Calculations on Ti₄BN₂ (Cmcm) (spin-orbit: if heavy) with anisotropic Eliashberg theory in r2SCAN yield a r2SCAN superconducting critical temperature from the anisotropic Eliashberg equations with any spin–orbit coupling (SOC) correction applied of 1.4 K.